orthorhombic barium platinate (BaPtO3) in Cmcm
functional: LMBJ
remark: doubtful
mean electron mass: 2.24 m_e

orthorhombic MgCa2O3 in Immm
functional: M08-SO
theoretical band gap: 8.28 eV

orthorhombic PdK2S2 in Cmc21
functional: HSE06
remark: doubtful: it includes the strain energy of another functional's geometry
energy of formation: -1.02 eV/atom

orthorhombic TaLaN2O in Fmmm, +1.5% biaxial strain in the (001) plane, other dimensions held
functional: PBEsol
mean electron mass: 0.34 m_e